Calculated properties

According to r2SCAN, Ag2 Al6 Co6 Cu1 Ir1 (I4mm) has a density of states within about 0.4 eV of the Fermi level of 0.411 states/eV per atom, a spin polarisation near the Fermi level of -25.14 % and a largest spin moment on one atom of 1.938 μB.

At the PBEsol level, Sc2TeSe (R3m) shows a bulk modulus of 82 GPa.

At the r²SCAN+D4 level, AlGaAsSb(11-20) (R3m, no. 160) (film thickness 4.2 Å) shows an ionization energy of 5.41 eV.

According to r²SCAN+D3(BJ), a neutral Cl monovacancy in MoFr<sub>2</sub>Cl<sub>6</sub> (Fm-3m, no. 225) (36 atoms/cell) has a spin polarisation near the Fermi level of 100 %, a net spin moment of the cell of 9 μB and a largest spin moment on one atom of 1.892 μB.

According to PBEsol, substitutional Mg on the Hf site (15-fold site) in AlHf<sub>3</sub>N (Cmcm, no. 63) (1-in-18 replacement) has a substitution energy of 1.71 eV.

According to PBEsol+SOC, Mn substituting for Ta in Ba2LaTaO6 (R-3) (1 in 4) has a computed widest gap near the Fermi level of 1.477 eV and a computed gap between filled and empty levels of 0.000 eV.

At the PET-OMat-S (machine-learned potential) level, GaInNi<sub>4</sub>La<sub>3</sub> (Cm, no. 8) shows a bulk modulus of 74 GPa.

At the HSE06 level, SrSbO<sub>3</sub> (C2/m, no. 12) shows an electron effective mass of 0.34 electron masses.

According to PBEsol, Ge substituting for Ga in TiNbMoGa (P4mm) (1 in 8) has a density of states within about 0.4 eV of the Fermi level of 0.533 states/eV per atom.

At the PET-OMAD-S (machine-learned potential) level, ordered MgTe<sub>0.5</sub>S<sub>0.5</sub> (Cm, no. 8) shows a shear modulus (Hill average) of 13.94 GPa, a Young's modulus (Hill average) of 37.69 GPa, an energy of mixing from MgTe and MgS in the P63mc structure of 44.74 meV/atom, a Poisson's ratio (Hill average) of 0.352, a longitudinal speed of sound in a polycrystal of 4.397 km/s and a transverse speed of sound in a polycrystal of 2.103 km/s.

At the rev-vdW-DF2 level, CuPdIrTi(110) (F-43m, no. 216) (film thickness 6.4 Å) (remark: doubtful: it includes the strain energy of another functional's geometry) shows a surface energy of 2.14 J/m².

At the SevenNet-l3i5 (machine-learned potential) level, AuPtNb (Cmcm, no. 63) (remark: without LO-TO splitting) shows a highest zone-center phonon of 189 cm⁻¹.